ordered WGe0.5Si1.5 [No. 8] by MACE-MPA-0 (machine-learned potential) -> cell volume per atom 13.9 Å3/atom
LiLaS2 [No. 166] by PBEsol+D3 -> lowest optical phonon frequency at Γ (imaginary shown as negative) 161.3 1/cm
Na2Au2Se3S [No. 38] by optB88-vdW -> electron band mass 0.64 m_e
YPtAuAg [No. 119], +1% [001] uniaxial strain by PET-OMat-S (machine-learned potential) (remark: without LO-TO splitting) -> highest Γ-point phonon frequency 182 1/cm
SrZn2F6 [No. 12], +2.4% (001) biaxial strain by MS-PBEl -> computed band-gap energy 4.88 eV
Sr4CdS5 [No. 139] by PBEsol -> lowest optical phonon frequency at Γ (imaginary shown as negative) -81.09 1/cm, direction-averaged optical dielectric constant 5.748, isotropically averaged refractive index n(λ → ∞) 2.397, double refraction (n_e − n_o) -0.038
B5PAs3Sb [No. 160] by PBEsol -> elastic constant C13 41.38 GPa, elastic constant C33 332.7 GPa, elastic constant C44 109.0 GPa, ν_H 0.157, theoretical Vickers hardness (H_v, empirical model) 18.16 GPa, v_L (polycrystal) 7.596 km/s
Ca3InN [No. 221] by AM05 -> DOS within ~0.2 eV of E_F 0.680 states/eV per atom
La4O4TeS [No. 65] by LDA (VWN) -> electron band mass 0.63 m_e
La3YS6 [P3m1], -0.5% biaxial strain in the (11-20) plane by PBEsol -> static relative permittivity 19.4
TaVPt6 [No. 65], +1.6% (001) biaxial strain by PET-OMat-S (machine-learned potential) -> ΔE vs. the undeformed cell 10.62 meV atom⁻¹, average in-plane stress (tensile positive) 6.748 GPa
V2Mo3 [No. 166] by HSE06 -> cell volume per atom 14.4 Å3/atom
Ti2Sn3S7Se3 [No. 156], +0.75% [11-20] uniaxial strain by PET-OMAD-S+D3(BJ) (machine-learned potential) (remark: doubtful) -> cell volume per atom 20.4 Å3/atom
Sr2Zn2O2SeTe [No. 156], constrained to the Ba2Zn2O2SeTe lattice by r2SCAN+D4 -> computed E_g (direct) 1.249 eV
Rb3KI4 [Cmmm] by r2SCAN -> cell volume per atom 49.2 Å3/atom
Ba2CaH6 [No. 225] by DD-RSH-CAM -> computed E_g (direct) 4.088 eV